We ran r2SCAN meta-GGA on an O atom (bonded to 2 In and 1 Zn; to 2 In and 2 Zn without the defect; 2.32 Å from the defect) at an O vacancy holding one H (charge -1; as H on metal; the missing O was bonded to 2 In and 1 Ga; nearest metals Zn at 1.7 Å, In at 2.0 Å, In at 2.5 Å, Zn at 3.0 Å and Ga at 3.5 Å) in a-InGaZnO4 model prepared by cooling at 270 K/ps (remark: such values missed their lab check; a learned potential made the glass; it may ionize in a larger cell; metals trap two of the electrons, and in HSE06 such forms are almost never as stable as charge +1) and found that its ¹⁷O quadrupolar coupling constant C_Q is 6.24 MHz and its ηQ is 0.29.